DFT results

formula, symmetry, theory, mean electron effective mass [electron masses]
CsRb2I3Br6, C2/m, HSE06, 0.78